Calculated properties

compound  space group  case  functional  remark  result
gadolinium scandate (GdScO3)  No. 11  (0 1 0) face, film thickness 7.7 Å  DFT (r2SCAN)  -  electron affinity 1.24 eV
Zr3SSe5  No. 157  free-standing 2D crystal, thickness of 2 layers  r2SCAN+D3(BJ)  -  ionization potential 6.08 eV
Mn2Ga  No. 139  -  DFT (r2SCAN)  doubtful  lattice constant c 8.770 Å
LaPtGe3  No. 10  (1 0 0) face, film thickness 17.0 Å  HISS  -  work function 4.22 eV
CrFeCo2  No. 123  neutral iron vacancy, simulation box of 32 atoms  PBEsol+DMFT  doubtful: the result may owe much to the strain of another method's geometry  largest lasting moment of a d shell in the paramagnet 2.404 μB; largest instantaneous moment of a d shell 2.804 μB
Sc4Bi2O  No. 139  (1 0 0) face, film thickness 8.6 Å  hybrid DFT (HSE06)  -  density of states within about 0.2 eV of the Fermi level 0.728 states/eV per atom
Sc4InAl2N7  No. 8  neutral scandium vacancy (site 2 of 4), vs. pure elements, 42 atoms/cell  DFT (PBEsol)  -  formation energy 9.01 eV
ordered Ga0.5Al0.5Bi  No. 122  (1 1 0) face, film thickness 4.5 Å  MS-B86bl  -  ionization potential 4.47 eV